First-principles data

* rhombohedral Cd6HgTe7 [R3m]: PBE+D3 (remark: doubtful: it includes the strain energy of another functional's geometry) formation energy per atom -0.36 eV per atom
* monoclinic In3AlO6 [Cm]: r²SCAN+D3(BJ)-ATM CBM effective mass 0.23 m₀
* Cd4ZnSeS4 [Cm], +2.4% uniaxial strain along [010]: SCAN calculated bandgap energy 1.53 eV
* hexagonal CaZnO2 [P-6m2]: DFT-PBE formation energy per atom -2.03 eV per atom
* trigonal zirconium disulphide (ZrS2) [P-3m1]: vdW-DF-cx Voigt–Reuss–Hill shear modulus 29.86 GPa, Hill-averaged Young's modulus 72.11 GPa, c11 142.9 GPa, c12 28.52 GPa, c13 10.61 GPa
* Cs2SiF6 [Fm-3m]: DFT-PBEsol density ρ 3.920 g/cm³, ⟨dNN⟩ 2.033 Å, lattice parameter a 8.841 Å, mean Si-site bond distance (CN = 6) 1.710 Å; vs experiment: a = 8.89 Å (K2PtCl6 type (J1_1))
* tetragonal Ti3NbN4 [P4/mmm]: DFT-PBE lattice parameter a 3.041 Å, c 8.593 Å, density ρ 6.114 g/cm³, ⟨dNN⟩ 2.116 Å, shortest N nearest-neighbour distance 2.105 Å, maximum first-shell bond length around nitrogen 2.192 Å
* cubic In4AsN3 [P-43m], under uniaxial strain of +2.25% in the [111] direction, other dimensions fixed: SCAN ΔE vs. the undeformed cell 3.612 meV per atom, axial stress under uniaxial loading (tensile positive) 3.763 GPa
* monoclinic HgP2 [P2_1/c]: DFT-r2SCAN density ρ 6.262 g/cm³, ⟨dNN⟩ 2.297 Å, lattice parameter a 9.456 Å, length of lattice vector b 7.585 Å, c 7.942 Å, cell angle beta (conventional cell) 102.1 °
* trigonal CuIr [P-3m1]: DFT-PBE density of states within about 0.2 eV of the Fermi energy 0.796 states/eV per atom
* monoclinic Hg2Zn2S3Se [Pm]: Stillinger-Weber (force field) (remark: without LO-TO splitting) top zone-centre optical mode 434 cm⁻¹
* hexagonal tungsten mononitride (WN) [P6_3/mmc], uniaxial strain ∥ [1-100]: +1.5%: DFT-PBE density of states within about 0.2 eV of the Fermi energy 0.323 states/eV per atom, ΔE vs. the undeformed cell 3.598 meV per atom, axial stress under uniaxial loading (tensile positive) 7.867 GPa
* MgZr2O5 [Cmcm], +1.5% biaxial strain in the (001) plane: PBE+D2 CBM effective mass 1.73 m₀
* YSc2AlN4 [Cm], -1.5% biaxial strain in the (100) plane: DFT-r2SCAN volume 11.3 A^3/atom
* hexagonal In2GaAlO6 [P-6m2], +1% (0001) biaxial strain, out-of-plane dimension fixed: PBE0@PBE calculated lowest direct bandgap 4.006 eV
* orthorhombic NbZr3Si4 [Pmmm]: DFT-r2SCAN density ρ 5.553 g/cm³, ⟨dNN⟩ 2.679 Å, lattice parameter a 3.701 Å, length of lattice vector b 3.801 Å, c 10.18 Å, mean Zr-site bond distance (CN = 12) 3.047 Å
* Nb2CSi [Pmmn], on the lattice of Zr2CSi: DFT-PBE calculated bandgap energy 0.00 eV
* trigonal CsRbBr2 [P-3m1]: DFT-r2SCAN lowest optical phonon frequency at Γ (imaginary shown as negative) 48.22 cm⁻¹
* CaSrSn2O6 [Pmm2]: DFT-PBE (remark: without LO-TO splitting) top zone-centre optical mode 724 cm⁻¹
* hexagonal CrVS4 [P-6m2], under biaxial strain of -1.5% in the (0001) plane: r²SCAN+rVV10 density of states within about 0.2 eV of the Fermi energy 0.139 states/eV per atom, spin polarisation near the Fermi level -32.19 %, largest atomic spin magnetic moment 0.903 μ_B
* Pb2ZrTiO6 [Pmm2]: DFT-PBE (remark: without LO-TO splitting) top zone-centre optical mode 731 cm⁻¹
* tetragonal Ba2ZrTiO6 [P4/mmm], under biaxial strain of -0.75% in the (001) plane: DFT-PBE lattice strain perpendicular to the (001) planes 0.487 %
* trigonal GaAl2AsSb2 [P3m1]: DFT (LDA) c13 30.86 GPa, c33 122.2 GPa, c44 31.71 GPa
* orthorhombic HfGeTi2O8 [Pmm2], strained +1.5% in shear between [010] and [001]: PBE+D3(BJ) CBM effective mass 0.56 m₀